Calculated properties

r2SCAN meta-GGA predicts that ScHf$_{3}$N$_{4}$ (space group Cmmm) has a ρ of 11.48 g/cm³, an energy above the lowest-energy combination of other phases of 8 meV/atom, a cohesive energy of 7.29 eV per atom and a density of states at the Fermi energy of 0.27 per eV per atom. r2SCAN+rVV10 gives HfZrCl8 (space group I-4m2) a ρ of 4.12 g/cm³, an energy above the lowest-energy combination of other phases of 84 meV/atom and a cohesive energy of 4.40 eV per atom. As measured, LiCl (Fm-3m) has a density of 2040 kg/m³ and a cohesive energy of 689.66 kJ/mol (298 K). r2SCAN meta-GGA gives rock-salt lithium chloride (space group Fm-3m) a ρ of 2.11 g/cm³, an energy above the lowest-energy combination of other phases of -2017 meV/atom and a cohesive energy of 3.51 eV per atom. r2SCAN meta-GGA gives ZnAl$_{2}$GeSb$_{4}$ (space group I-42m) a ρ of 4.86 g/cm³, an energy above the lowest-energy combination of other phases of 18 meV/atom and a cohesive energy of 2.99 eV per atom. optB86b-vdW gives Ba$_{15}$O$_{14}$ (space group R-3m) a ρ of 5.92 g/cm³, an energy above the lowest-energy combination of other phases of 10 meV/atom and a density of states at the Fermi energy of 0.13 per eV per atom. r2SCAN+rVV10 gives Cs$_{3}$Rb$_{5}$(SH)$_{4}$I$_{4}$ (space group R3m) a ρ of 3.32 g/cm³, an energy above the lowest-energy combination of other phases of 24 meV/atom and a cohesive energy of 2.94 eV per atom. r2SCAN meta-GGA predicts that LiPd3H4 (space group Pbam) has a ρ of 7.74 g/cm³, a cohesive energy of 3.12 eV per atom and a density of states at the Fermi energy of 0.158 per eV per atom. DFT (PBEsol) gives Na$_{2}$BaCaBi$_{3}$ (space group P2$_{1}$3) a ρ of 5.89 g/cm³, an energy above the lowest-energy combination of other phases of 163 meV/atom and a density of states at the Fermi energy of 0.51 per eV per atom. r2SCAN meta-GGA gives Mn$_{2}$CoNi$_{4}$Cu (space group I4/mmm) a ρ of 8.49 g/cm³, an energy above the lowest-energy combination of other phases of 61 meV/atom, a cohesive energy of 4.33 eV per atom and a density of states at the Fermi energy of 0.66 per eV per atom. r2SCAN meta-GGA predicts that LaTiN$_{2}$ (space group Pmmn) has a ρ of 6.37 g/cm³, an energy above the lowest-energy combination of other phases of 22 meV/atom, a cohesive energy of 6.26 eV per atom and a density of states at the Fermi energy of 0.39 per eV per atom. r2SCAN+D4 predicts that Cd$_{2}$Te$_{3}$Br$_{4}$ (space group P-3m1) has a ρ of 5.43 g/cm³ and an energy above the lowest-energy combination of other phases of 46 meV/atom. r2SCAN meta-GGA gives Ti3AgN (space group Pm-3m, #221) a ρ of 6.24 g/cm³, an energy above the lowest-energy combination of other phases of 30 meV/atom, a cohesive energy of 5.21 eV per atom and a density of states at the Fermi energy of 0.49 per eV per atom. When CuAl2O4 (spinel, Fd-3m) is measured, the density is 4.6 g/cm³ (X-ray density). r2SCAN+U predicts that copper aluminate (CuAl$_{2}$O$_{4}$) (space group I4$_{1}$/amd) has a ρ of 4.61 g/cm³ and an energy above the lowest-energy combination of other phases of 42 meV/atom. r2SCANh gives SrMg$_{2}$Si$_{2}$ (space group I4/mmm) a ρ of 2.84 g/cm³ and an energy above the lowest-energy combination of other phases of -5 meV/atom. r2SCAN meta-GGA predicts that calcium gallate (CaGa$_{2}$O$_{4}$) (space group P2$_{1}$/m) has a ρ of 4.90 g/cm³ and a cohesive energy of 5.14 eV per atom. HSE06 hybrid DFT gives Ir$_{2}$Pt (space group Pnma) a ρ of 22.34 g/cm³ and an energy above the lowest-energy combination of other phases of 116 meV/atom.